Computed values

Crystal & Space group & System & Method & Result \\
\hline
Tl$_2$Cu$_2$SnTe$_4$ & Fmm2 & - & a photodiode's simulation (drift-diffusion, with HSE06's gap and AMSET on r2SCAN's bands) & photodiode cut-off frequency 9.32 GHz; η × f$_{3dB}$ 9.32 GHz; saturation photocurrent density 1305.6 A/cm² \\
Zr & Fm-3m & - & r2SCAN & ΔE$_f$ 0.07 eV/atom \\
SrAg4Si2 & Cmmm & (131) surface & r2SCAN & E$_{vac}$ − E$_F$ 4.01 eV \\
Zn$_2$Ge$_3$O$_8$ & P4$_3$32 & - & r2SCAN & bulk elastic modulus 163 GPa \\